Formula, Symmetry, System, Functional, Result, observed
wurtzite BeTe, P63mc, temperature: 300, DFT-r2SCAN, "largest principal value of the r2SCAN BTE lattice thermal conductivity tensor at 300 K 61.43 W/(m K); direction-averaged phonon thermal conductivity of the isotopically pure crystal at 300 K from the Boltzmann transport equation with r2SCAN 119.30 W/(m K); four-phonon contribution to the total scattering rate of heat-carrying phonons at 300 K (BTE, r2SCAN) 10.3 %; thermal-conductivity-weighted median phonon mean free path at 300 K from r2SCAN BTE calculations 138.4 nm; lattice thermal conductivity κ_a at 300 K from r2SCAN BTE calculations 61.43 W/(m K); lattice thermal conductivity along the b axis at 300 K (BTE, r2SCAN) 61.43 W/(m K)", -
MgAlGe, P4/nmm, -, DFT-r2SCAN, formation enthalpy -0.05 eV atom⁻¹, -
AgHgGaTe3, Cm, -, DFT-r2SCAN, mean atomic volume 32.3 A^3/atom, -
digallium trisulfide (Ga2S3), Cmc21, -, DFT-r2SCAN, formation enthalpy -0.80 eV atom⁻¹, Ga2S3 (Cc): formation enthalpy = -122.8 kcal/mol (298 K)